We ran LDA on Cs₂CuBrCl₆(100) surface (No. 139) (11.2 Å film) (remark: doubtful: it includes the strain energy of another functional's geometry) and found that its surface energy γ is 0.21 J m⁻². We ran PET-OMat-S (machine-learned potential) on ordered CdS₀.₂₅Se₀.₇₅(010) surface (No. 12) (5.9 Å film) and found that its surface energy γ is 0.55 J m⁻². We ran r²SCAN on the (001) surface of Mo2C (Pnnm) (10.5 Å film) and found that its surface energy γ is 3.21 J m⁻². When HfGaAl(001) surface (No. 129) (7.0 Å film) is calculated with MACE-MPA-0 (machine-learned potential), the surface energy γ is 1.48 J m⁻². We ran r²SCAN on the (100) surface of Co2Pd2Ni5 (C2/m) (20.5 Å film) and found that its surface energy γ is 2.60 J m⁻². We ran vdW-DF2 on Sr₅Ca(110) surface (No. 123) (13.1 Å film) (remark: doubtful: it includes the strain energy of another functional's geometry) and found that its surface energy γ is 0.32 J m⁻². We ran HSE06 on the (100) surface of K4OBr2 (I4/mmm) (5.1 Å film) and found that its surface energy γ is 0.17 J m⁻². When the (10-10) surface of Ba2CuZn (P63/mmc) (3.9 Å film) is calculated with HSE06 (remark: doubtful: it includes the strain energy of another functional's geometry), the surface energy γ is 0.56 J m⁻². We ran SevenNet-0 (machine-learned potential) on the (010) surface of TlCdSb (Pnma) (9.9 Å film) and found that its surface energy γ is 0.20 J m⁻². When TiRuP(101̄0) surface (No. 189) (16.1 Å film) is calculated with r2SCAN+SOC (remark: doubtful: it includes the strain energy of another functional's geometry), the surface energy γ is 2.49 J m⁻². We ran PET-OMat-S (machine-learned potential) on half-Heusler ZrRuSb(110) surface (19.9 Å film) and found that its surface energy γ is 1.21 J m⁻². When CuSn₄(101) surface (No. 125) (4.3 Å film) is calculated with HSEsol (remark: doubtful: it includes the strain energy of another functional's geometry), the surface energy γ is 0.51 J m⁻². We ran BEEF-vdW on MgScGa(001) surface (No. 62) (4.1 Å film) (remark: doubtful: it includes the strain energy of another functional's geometry) and found that its surface energy γ is 1.16 J m⁻². We ran LDA on ordered In₀.₈Ga₀.₂As₀.₄Sb₀.₆(100) surface (No. 44) (8.9 Å film) (remark: doubtful: it includes the strain energy of another functional's geometry) and found that its surface energy γ is 0.52 J m⁻². When Ni₇Cu₃(110) surface (No. 12) (10.1 Å film) is calculated with PBEsol, the surface energy γ is 2.57 J m⁻². We ran SCAN+rVV10 on CsLiMgS₂(100) surface (No. 119) (8.3 Å film) (remark: doubtful: it includes the strain energy of another functional's geometry) and found that its surface energy γ is 0.59 J m⁻². When Sc₃Pt₂Ga₃(101̄0) surface (No. 189) (6.1 Å film) is calculated with r²SCAN, the surface energy γ is 1.67 J m⁻². When CsUAgSe₃(110) surface (No. 63) (8.1 Å film) is calculated with PBEsol, the surface energy γ is 0.51 J m⁻². When RhNiCu₂(112̄0) surface (No. 166) (5.1 Å film) is calculated with HSE06 (remark: doubtful: it includes the strain energy of another functional's geometry), the surface energy γ is 1.79 J m⁻². When K₃In₂Br₅(110) surface (No. 139) (13.0 Å film) is calculated with r²SCAN, the surface energy γ is 0.09 J m⁻². When CoPt₂(110) surface (No. 141) (6.7 Å film) is calculated with r²SCAN, the surface energy γ is 2.08 J m⁻². We ran vdW-DF-C09 on Mg₂RuH₆(111) surface (No. 225) (3.8 Å film) (remark: doubtful: it includes the strain energy of another functional's geometry) and found that its surface energy γ is 0.73 J m⁻². We ran LDA on CdZn₂SSe₂(100) surface (No. 119) (8.0 Å film) (remark: doubtful: it includes the strain energy of another functional's geometry) and found that its surface energy γ is 0.56 J m⁻². When ZrTiCoPd(110) surface (No. 99) (8.3 Å film) is calculated with HSE06 (remark: doubtful: it includes the strain energy of another functional's geometry), the surface energy γ is 1.67 J m⁻². We ran r²SCAN on ordered Mg₀.₅Cd₀.₅O(010) surface (No. 59) (9.0 Å film) and found that its surface energy γ is 0.80 J m⁻². We ran r²SCAN on the (001) surface of Pb2PdCl6 (P21/c) (4.0 Å film) and found that its surface energy γ is 0.14 J m⁻². When Cu₃Si(0001) surface (No. 194) (10.2 Å film) is calculated with r²SCAN, the surface energy γ is 1.26 J m⁻². When the (100) surface of TaRh2Al (I4/mmm) (8.1 Å film) is calculated with mBEEF, the surface energy γ is 2.45 J m⁻². When Pt₇Au₂(0001) surface (No. 162) (13.7 Å film) is calculated with r²SCAN, the surface energy γ is 1.57 J m⁻². We ran OFR2 on the (001) surface of Ca2CdO3 (Immm) (20.0 Å film) (remark: doubtful: it includes the strain energy of another functional's geometry) and found that its surface energy γ is 1.61 J m⁻². We ran HISS on Pb₂CdSnTe₄(112̄0) surface (No. 160) (4.5 Å film) (remark: doubtful: it includes the strain energy of another functional's geometry) and found that its surface energy γ is 0.13 J m⁻². When the (100) surface of WRhNi6 (I4/mmm) (7.3 Å film) is calculated with PBEsol, the surface energy γ is 2.70 J m⁻².